Within DFT-PBE, Li2FeCrO4 (space group P2/c) is found to have a largest atomic moment of 3.62 μB, a magnetisation of 0.00 T and a lead of parallel spins over the best other order of -141 meV per magnetic atom.

Within r²SCAN+U, GdRhWO₆ (space group No. 163) (remark: the magnetic order is undecided) is found to have a largest atomic moment of 6.87 μB, a magnetisation of 0.71 T and a lead of parallel spins over the best other order of 0.0 meV per magnetic atom.

thallium iron trichloride (space group No. 65) was studied in r²SCAN+U+rVV10, where its largest atomic moment equals 3.56 μB, its magnetisation equals 0.00 T and its lead of parallel spins over the best other order equals -70 meV per magnetic atom.

Within DFT (r2SCAN), MnCuGa (space group No. 63) is found to have a largest atomic moment of 4.03 μB, a magnetisation of 0.00 T, a size of the spin polarisation at Fermi level of 0.0 % and a lead of parallel spins over the best other order of -46 meV per magnetic atom.

Ba₃OsN₃ (space group No. 176) was studied in DFT (r2SCAN), where its largest atomic moment equals 0.50 μB, its magnetisation equals 0.00 T and its lead of parallel spins over the best other order equals -52 meV per magnetic atom.

Na₂TcI₆ (space group No. 12) was studied in r²SCAN+rVV10, where its largest atomic moment equals 2.32 μB, its magnetisation equals 0.00 T and its lead of parallel spins over the best other order equals -10 meV per magnetic atom.

Within DFT (r2SCAN), LuHf2N2 (space group P-3m1) is found to have a largest atomic moment of 0.06 μB, a magnetisation of 0.08 T and a size of the spin polarisation at Fermi level of 17 %.

Within DFT (r2SCAN), Mg₂AlCr₃Te₈ (space group No. 115) is found to have a largest atomic moment of 3.47 μB, a magnetisation of 0.28 T, a size of the spin polarisation at Fermi level of 76 % and a lead of parallel spins over the best other order of 13.7 meV per magnetic atom.

antifluorite K2ReCl6 (space group Fm-3m) was studied in DFT (r2SCAN), where its largest atomic moment equals 1.83 μB, its magnetisation equals 0.00 T and its lead of parallel spins over the best other order equals -14 meV per magnetic atom. In the lab, it shows an ordered moment of 2.6 μB (for Re, neutron diffraction).

Within DFT (r2SCAN), NiV3S6 (space group C2/m) is found to have a largest atomic moment of 1.44 μB, a magnetisation of 0.21 T and a size of the spin polarisation at Fermi level of 100 %.

Mg₂MnAl₂N₅ (space group No. 5) was studied in r²SCAN+rVV10, where its largest atomic moment equals 1.62 μB, its magnetisation equals 0.21 T and its lead of parallel spins over the best other order equals 1 meV per magnetic atom.

Within DFT (r2SCAN), Na₅CoO₄F₂ (space group No. 15) is found to have a largest atomic moment of 2.86 μB, a magnetisation of 0.00 T and a lead of parallel spins over the best other order of -44 meV per magnetic atom.

Within r²SCAN+U, Na4Fe3SbO8 (space group P43212) is found to have a largest atomic moment of 3.93 μB, a magnetisation of 0.00 T and a lead of parallel spins over the best other order of -2 meV per magnetic atom.

Within DFT (r2SCAN), oP10-iron tetraboride is found to have a largest atomic moment of 0.13 μB, a magnetisation of 0.06 T, a size of the spin polarisation at Fermi level of 58 % and a lead of parallel spins over the best other order of 2 meV per magnetic atom.

Within DFT (r2SCAN), Cs₂NiVF₆ (space group No. 225) is found to have a largest atomic moment of 2.35 μB, a magnetisation of 0.39 T and a lead of parallel spins over the best other order of 6 meV per magnetic atom.

Within r²SCAN+U, RbFeCrF₆ (space group No. 119) is found to have a largest atomic moment of 3.46 μB, a magnetisation of 0.63 T and a lead of parallel spins over the best other order of 5 meV per magnetic atom.

Co(BF₄)F₃ (space group No. 35) was studied in r²SCAN+U, where its largest atomic moment equals 3.19 μB, its magnetisation equals 0.00 T and its lead of parallel spins over the best other order equals -8 meV per magnetic atom.

Within DFT (r2SCAN), V₅OsBeSi (space group No. 25) is found to have a largest atomic moment of 0.12 μB, a magnetisation of 0.06 T, a size of the spin polarisation at Fermi level of 18 % and a lead of parallel spins over the best other order of 1 meV per magnetic atom.

copper iron diselenide (space group No. 111) was studied in DFT (r2SCAN), where its largest atomic moment equals 3.29 μB, its magnetisation equals 0.00 T and its lead of parallel spins over the best other order equals -374.5 meV per magnetic atom.

CuMnO₃ (space group No. 2) was studied in DFT (r2SCAN), where its largest atomic moment equals 2.43 μB, its magnetisation equals 0.48 T and its lead of parallel spins over the best other order equals 15 meV per magnetic atom.

Within r²SCAN+rVV10, KTiF₃ (space group No. 140) (remark: the magnetic order is undecided) is found to have a largest atomic moment of 1.35 μB and a magnetisation of 0.00 T.

LiVMoCl₆ (space group No. 149) was studied in r²SCAN+U+rVV10, where its largest atomic moment equals 2.38 μB and its magnetisation equals 0.00 T.

NaVAs (space group No. 129) was studied in DFT (r2SCAN), where its largest atomic moment equals 1.55 μB, its magnetisation equals 0.00 T, its size of the spin polarisation at Fermi level equals 0.0 % and its lead of parallel spins over the best other order equals -137.6 meV per magnetic atom.

V7O6F2 (space group R-3m) was studied in r²SCAN+U+rVV10 (remark: the magnetic order is undecided), where its largest atomic moment equals 2.19 μB and its magnetisation equals 0.00 T.